Calculated properties

Calculations on orthorhombic In2Pd8S (space group No. 71) with r2SCAN yield a per-atom electron population of the occupied S(3p) states of 4.3 and an EF-referenced center of mass of the occupied S 3p partial DOS of -5.88 eV.

With r2SCAN, we obtain for Ce3CuSnS7 (space group P63) a VB1–VB2 splitting in the spin channel of the VBM of 0.00 eV and an absolute energy difference between the majority- and minority-spin VBMs of 0.95 eV.

Calculations on C12H7BrCl2O3S (space group P-1) with r2SCAN+rVV10 yield a conduction-band effective mass at 22° from [10−1] of 6.2 m₀, a conduction-band effective mass at 18° from [1−11] of 16 m₀ and a me* at 23° from the (010) plane normal of 21 m₀.

Calculations on monoclinic NiZr2As (space group No. 11) with r2SCAN yield an elastic constant C46 of 9.5 GPa.

With r2SCAN, we obtain for hcp Cd a Cd 4d partial density of states at the Fermi level per eV per Cd atom of 0.003.

Calculations on Sn-119 Moessbauer spectrometry of rhombohedral SnAgNa2Cl6 (space group No. 146) with r2SCAN+rVV10 yield a tin isomer shift referenced to SnO2 or CaSnO3 of 2.93 mm/s, a Mössbauer quadrupole splitting of tin of 0.02 mm/s, an electric field gradient (EFG) Vzz at tin nuclei of -0.20 ×10²¹ V/m² and an EFG asymmetry (Sn) of 0.00.

Calculations on tetragonal ThLa2CaN4 (space group No. 139) with r2SCAN yield a per-atom electron population of the occupied La(5d) states of 1.5, a VBM-referenced center of mass of the occupied La 5d partial DOS of -1.90 eV, a per-atom electron population of the occupied La(4f) states of 0.2, a VBM-referenced center of mass of the occupied La 4f partial DOS of -1.39 eV, a per-atom electron population of the occupied Th(6d) states of 1.9 and a VBM-referenced center of mass of the occupied Th 6d partial DOS of -1.96 eV.

With r2SCAN, we obtain for Sr2Ir4GaGe3 (space group P-4m2) a DOS at EF of 0.39 per eV per atom.

Calculations on monoclinic W2Sc2C3 (space group No. 12) with r2SCAN yield an optical reflectivity R at 450 nm of 40 %, an optical reflectivity R at 550 nm of 46 %, an optical reflectivity R at 633 nm of 48 % and an optical reflectivity R at 650 nm of 48 %.

With r2SCAN+U shifted to the HSE06 gap, we obtain for PbFeCr2F8 (space group P-1) an energy at which direct absorption first reaches 1 per micrometre of 3.37 eV, a theoretical onset energy in excess of the band gap Eg of 0.45 eV, an energy at which direct absorption first reaches 10 per micrometre of 5.02 eV, an α_direct at λ = 589 nm of 0.00 per μm and a maximum theoretical PV efficiency for a 0.5-micrometer-thick absorber (direct absorption only) of 1.6 %.

With r2SCAN, we obtain for orthorhombic Hf6C4As (space group No. 63) a per-atom electron population of the occupied Hf(5d) states of 2.9, a per-atom electron population of the occupied C(2p) states of 3.4, an EF-referenced center of mass of the occupied C 2p partial DOS of -3.50 eV, a per-atom electron population of the occupied As(4s) states of 1.5, an EF-referenced center of mass of the occupied As 4s partial DOS of -12.29 eV and a per-atom electron population of the occupied As(4p) states of 3.8.

With r2SCAN, we obtain for Ca3Ir2Si4 (space group C2/m) a Ca 3d partial density of states at the Fermi level per eV per Ca atom of 0.39, an Ir 5d partial density of states at the Fermi level per eV per Ir atom of 0.42 and a Si 3p partial density of states at the Fermi level per eV per Si atom of 0.36.